ωB97M-V//ωB97X-D3(BJ) predicts that the gas-phase dissociation GeMe2F2⁻ → GeMeF2 + CH3⁻ (remark: not checked against measurements; the ion is at best metastable; a dipole-bound anion wouldn't show in this basis) has a dissociation energy (T = 0 K) of 3.22 eV.
ωB97M-V//ωB97X-D3(BJ) gives the gas-phase dissociation NbF5(NH3)⁺ (in loosely held pieces) → NbF4(NH3) + F⁺ (remark: not checked against measurements) a dissociation energy (T = 0 K) of 12.23 eV.